Calculated properties

Calculations on nitrogen substituting for oxygen near the interface of amorphous Al2O3 on amorphous InGa3Zn2O8 (mixed Al/Ga coordination (2 Al, 1 Ga), 1.2 Å inside a-Al2O3 from interface 1) with TASK (remark: one site in one model; the glass itself may hold the carrier; includes a wider rearrangement of the stack; not converged with the cell's size; an unsure charge correction; the same calculation in HSE06 missed its lab check) yield a +4/+1 CTL referenced to the VBM of amorphous InGa3Zn2O8 of 0.73 eV.